Within r²SCAN, diffusion of the interstitial H along the Σ3 (112)[1-10] symmetric tilt grain boundary in CsCl-type RhAl (remark: not checked against measurements) is found to have a segregation energy from the same defect in bulk RhAl (negative if bound) of -1.02 eV.